DFT results

A defect pair of La at the Hf position and Nb at the Hf position (La_Hf–Nb_Hf) in monoclinic HfO₂ (charge +1, spin 1/2, about C1 symmetry, nucleus: Nb with 7 O at 1.87 to 2.27 Å, part of the defect, 4.62 Å from the atom with the most spin) was studied in DD-PBE0 on HSE06 geometries, where its net unpaired spin inside the atomic Voronoi polyhedron equals 0.000 electrons.

Within r2SCAN on HSE06 geometries, a defect pair of Mg at the Si position and Ti at the Si position (Mg_Si–Ti_Si) in 4H-SiC (4H polytype, charge 0, spin 1, on the quasi-cubic site of Si and the quasi-cubic site of Si, about C1 symmetry, nucleus: Si with 4 C at 1.86 to 1.88 Å, 1.86 Å from the atom with the most spin) (remark: the ground state is unsure) is found to have a net unpaired spin inside the atomic Voronoi polyhedron of 0.001 electrons.

Within r2SCAN on HSE06 geometries, a defect pair of Cl at the O position and Si at the Zr position (Cl_O–Si_Zr) in monoclinic ZrO₂ (P2₁/c) (charge 0, spin 1/2, on the O site with 3 Zr at a mean 2.09 Å, about C1 symmetry, nucleus: Si with 5 O at 1.72 to 1.86 Å and 1 Cl at 2.35 Å, part of the defect, 4.67 Å from the atom with the most spin) (remark: this charge is never the stable one) is found to have a net unpaired spin inside the atomic Voronoi polyhedron of 0.000 electrons.